Simulation summary

- VPtSe2Te2 [No. 156]: TM calculated bandgap energy 0.0 eV
- KNaBeGeCl6 [No. 146]: DFT (PBEsol) volume per atom 27 A^3/atom
- Sr2Fe2Ti4O13 [No. 12]: r2SCAN meta-GGA net magnetization 0.0 μB per atom
- SmSF [P4/nmm], at 12 GPa: r2SCAN meta-GGA average DOS within approximately ±0.2 eV of the Fermi level 0.766 states/eV per atom, spin polarization near the Fermi level 99.75 %, largest atomic spin magnetic moment 4.944 μB